DFT results

We ran PET-OMat-S (machine-learned potential) on BaCuCoF6 (C2) and found that its volume per atom is 16 Å^3/atom.
When a sheet of Zr3Se4Te2 (C2/m) (1 layer) is calculated with MS1, the EA is 4.9 eV.